First-principles data

HSE06@PBE predicts that LiNbO3-type magnesium metasilicate has a calculated minimum vertical band gap of 7.067 eV. In experiments on MgSiO3 (enstatite, Pbca), the band gap is 8.8 eV (300 K, normal-incidence specular reflectance).
hybrid DFT (HSE06) predicts that Cd2MgSe3 in I-4m2 has a calculated minimum vertical band gap of 2.186 eV.